DFT-HSE06 predicts that non-crystalline Mg0.5Si0.5O1.245N0.17 (remark: a learned potential made the glass) has a calculated electronic band gap taking tail states into account of 4.60 eV. DFT-r2SCAN gives non-crystalline (ZrO2)0.58(HfO2)0.42 (remark: a learned potential made the glass) a DC dielectric constant of 23.3. r²SCAN with HSE06's shift predicts that amorphous As12Se58Te30 (remark: a learned potential made the glass) has a refractive index (1550 nm) of 3.489. r²SCAN+rVV10 predicts that non-crystalline Si0.63Ca0.37O0.684N0.631 (remark: a learned potential made the glass) has a ρ of 2.900 g cm⁻³, a tensile modulus of 115 GPa, an average cation coordination of 4.78, a mean nearest-neighbour bond distance of 2.057 Å and an energy of formation from the elements of -2.22 eV/atom. r²SCAN+rVV10 gives non-crystalline (In2O3)0.46(SiO2)0.394(ZnO)0.146 (remark: a learned potential made the glass) a ρ of 5.503 g cm⁻³, a tensile modulus of 93.4 GPa, an average cation coordination of 5.04, a mean nearest-neighbour bond distance of 2.027 Å and an energy of formation from the elements of -2.13 eV/atom. r²SCAN+rVV10 gives non-crystalline (ZrO2)0.695(SiO2)0.158(Al2O3)0.053(TiO2)0.095 (remark: a learned potential made the glass) a ρ of 4.672 g cm⁻³, a tensile modulus of 119 GPa, an average cation coordination of 5.86, a mean nearest-neighbour bond distance of 2.040 Å and an energy of formation from the elements of -3.47 eV/atom. DFT-r2SCAN gives non-crystalline Si33C11N28H28 (at.%, 2.725 g/cm3) (remark: a learned potential made the glass) a DC dielectric constant of 8.55. r²SCAN with HSE06's shift predicts that amorphous La51Ti27Al22 oxide (remark: a learned potential made the glass) has a calculated Tauc gap of 4.65 eV and a refractive index (633 nm) of 2.033. r²SCAN with HSE06's shift gives non-crystalline (Al2O3)0.869(SiO2)0.131 (remark: a learned potential made the glass) a calculated Tauc gap of 5.68 eV and a refractive index (633 nm) of 1.682. r²SCAN with HSE06's shift gives non-crystalline In7Sb55Te30Se8 (remark: a learned potential made the glass) a refractive index (1550 nm) of 5.578. r²SCAN+rVV10 predicts that amorphous Hf47Si31Zr22 oxynitride with 33% N (remark: a learned potential made the glass) has a ρ of 6.816 g cm⁻³, a tensile modulus of 152 GPa, an average cation coordination of 5.45, a mean nearest-neighbour bond distance of 2.036 Å and an energy of formation from the elements of -2.76 eV/atom. r²SCAN with HSE06's shift predicts that non-crystalline (BaO)0.37(TiO2)0.31(HfO2)0.19(SiO2)0.13 (remark: a learned potential made the glass) has a calculated Tauc gap of 4.69 eV and a refractive index (633 nm) of 1.907.